[DFT-PBE] GeSb2Se2Te2, bismuth atom occupying a tellurium lattice site (Bi_Te) (3-fold site) in a sheet, 1 of 8 replaced (remark: doubtful: the moment doesn't fit the electron count, so bands are partly filled on this k-mesh): total magnetization of the cell = 0.788 Bohr magnetons, largest local magnetic moment (spin contribution) = 0.061 Bohr magnetons
[SCAN] silver sulfide (Ag2S) (Cmcm), antimony atom occupying a sulfur lattice site (Sb_S), 1 of 8 replaced (remark: doubtful): total magnetization of the cell = 0.001 Bohr magnetons, largest local magnetic moment (spin contribution) = 0.000 Bohr magnetons
[HSE06@PBE] wurtzite cadmium sulfide (P63mc): calculated direct band gap = 2.112 eV [expt.: band gap = 2.4 eV (295 K)]
[optB88-vdW] Heusler TiRu2Al (Fm-3m), (110) surface, 8.5 Å film (remark: doubtful: it includes the strain energy of another functional's geometry): γ_surf = 2.5 J m⁻²
[PET-OMAD-S (machine-learned potential)] wurtzite InP (P63mc), (10-10) surface, 7.3 Å film: γ_surf = 0.6 J m⁻² [expt.: InP (F-43m): surface energy = 0.86 J/m² ((110) face, fracture surface energy)]
[PBE+D3(BJ)] Te2S (C2): harmonic mean of the directional hole effective masses = 0.176 m_0, VRH shear modulus G = 20.72 GPa, E_Hill = 51.32 GPa, ω_max(Γ) of the simulation cell = 211.2 cm-1, Poisson's ratio νH in the Hill approximation = 0.239
[SevenNet-l3i5 (machine-learned potential)] Ru (Fm-3m), neutral Ru vacancy, 27-atom cell, from the pure elements: E_form = 1.7 eV
[MACE-MPA-0 (machine-learned potential)] Ga3PAsSb(11-20) (P3m1), d_slab = 6.1 Å: γ_surf = 0.5 J m⁻²
[DFT-PBE] Heusler TiCo2Sn (Fm-3m) (remark: doubtful): near-Fermi-level density of states (DOS, window half-width ≈ 0.2 eV) = 0.299 states/eV per atom
[r2SCAN+SOC] LaCuGa3 (I4mm), neutral gallium-site vacancy (V_Ga) (5-fold site), 25-atom simulation cell, with respect to the elemental phases (remark: doubtful: it includes the strain energy of another functional's geometry): E_form = 1.9 eV
[DFT-PBEsol] Nb2Cr2CN(1 1 0) (P4mm), d_slab = 8.6 Å (remark: doubtful): electron work function = 4.2 eV
[r2SCAN+rVV10] WMoS2Se2 (Cm), sheet, 1 layer: harmonic mean of the directional hole effective masses = 0.497 m_0
[MACE-MPA-0 (machine-learned potential)] Fe3Co (Cmmm): cell volume per atom = 12 Å^3/atom
[DFT-PBEsol] strontium cerate (SrCeO3) (P3m1), (11-20) surface plane, d_slab = 5.7 Å: electron affinity χ = 2.3 eV
[rev-vdW-DF2] Si3CGe2 (I-4m2), (100) surface, 3.6 Å film: electron affinity χ = 4.4 eV
[PBE+D3(BJ)] selenium (Se) (P3121): length of lattice vector a = 4.067 Å, lattice parameter c = 5.131 Å [expt.: a = 4.364, c = 4.959 Å (metallic, hexagonal A8, 298 K)]